Calculated properties

With HSE06 on r²SCAN geometries, we obtain for an O atom (bonded to 2 Ga and 2 Zn; to 1 Ga and 2 Zn without the defect; 2.82 Å from the defect) at interstitial H (charge -1; as H on metal; nearest metals Ga at 1.6 Å, Ga at 2.5 Å, Zn at 2.7 Å, Ga at 2.8 Å and Zn at 3.0 Å) in gallium zinc oxide (amorphous, 1 Ga per 1 Zn) (remark: such values missed their lab check; a learned potential made the glass; usually not the lowest form at this charge; includes a lasting rearrangement of the glass) a C_Q(¹⁷O) of 4.01 MHz.

Calculations on an O atom (bonded to 1 Ga and 3 Zn; 3.38 Å from the defect) at an O vacancy (charge +2; the missing O was bonded to 4 Zn; nearest metals Zn at 1.9 Å, Zn at 2.1 Å, Zn at 2.4 Å, Zn at 3.0 Å and Zn at 3.3 Å) in gallium zinc oxide (amorphous, 1 Ga per 2 Zn) with LAK on r²SCAN geometries (remark: such values missed their lab check; a learned potential made the glass) yield a C_Q(¹⁷O) of -1.37 MHz.

With r2SCAN, we obtain for an O atom (bonded to 1 In, 1 Ga and 1 Zn; 2.67 Å from the defect) at an O vacancy with one H 2.2 Å away (charge -1; as H on metal; the missing O was bonded to 2 Ga and 1 Zn; the metals nearest to the vacant site are Ga at 1.6 Å, Zn at 1.7 Å, Ga at 2.7 Å, Zn at 3.1 Å and Zn at 3.2 Å) in amorphous indium gallium zinc oxide with an atomic ratio of In:Ga:Zn = 1:1:2 (remark: such values missed their lab check; a learned potential made the glass; metals trap two of the electrons, and in HSE06 such forms are almost never as stable as charge +1; includes a lasting rearrangement of the glass) a C_Q(¹⁷O) of 4.17 MHz and an EFG asymmetry parameter η of 0.61.

Calculations on an O atom (neighbours Ga at 1.99 Å (which has 5 O), In at 2.15 Å (5 O), In at 2.18 Å (6 O), In at 2.45 Å (5 O); 2.8 Å from the defect) at an O vacancy (charge +2; the missing O was bonded to 3 In; nearest metals In at 2.7 Å, In at 2.7 Å, Ga at 2.8 Å, In at 2.9 Å and In at 3.2 Å) in indium gallium oxide (amorphous, 1 In per 1 Ga) with LAK on r²SCAN geometries (remark: such values missed their lab check; a learned potential made the glass) yield a C_Q(¹⁷O) of 3.66 MHz and an EFG asymmetry parameter η of 0.66.